* CaPdSi2Ge (space group I4mm): GAM (remark: doubtful: it relaxed to a cell whose proportions differ from the given one's by over 8%) volume per atom 17.8 Å³/atom
* hexagonal molybdenum phosphide, +1% isotropic strain within the (11-20) plane: PBEsol density of electronic states g(E) within roughly 0.2 eV on either side of the Fermi level 0.391 states/eV per atom, mean Fermi velocity ⟨v_F⟩ 6.215 10⁵ m/s, E_strain 4.133 meV per atom, avg. in-plane stress (+ = tension) 4.764 GPa
* Co3Ga2In2 (space group R-3m): PET-OMat-S (machine-learned potential) volume per atom 15.3 Å³/atom
* Hf5Zr3N8 (space group P2/m): MACE-MPA-0 (machine-learned potential) volume per atom 11.9 Å³/atom
* V3Co (space group Pm-3n), -2% biaxial strain in the (110) plane: PBEsol calculated band gap 0.00 eV
* WV2O6 (space group C2), ISPIN = 1: PBEsol density of electronic states g(E) within roughly 0.2 eV on either side of the Fermi level 0.700 states/eV per atom, total energy referenced to the ferromagnetically initialised calculation 64.41 meV per V atom
* Sr2Pd4ZnPb3 (space group P-4m2): HSE06 density of electronic states g(E) within roughly 0.2 eV on either side of the Fermi level 0.417 states/eV per atom
* Fe4S5 (space group Cmcm): PBEsol density of electronic states g(E) within roughly 0.4 eV on either side of the Fermi level 0.884 states/eV per atom, spin polarisation in the vicinity of the Fermi level -36.55 %, largest single-site spin moment (m_max) 1.976 Bohr magnetons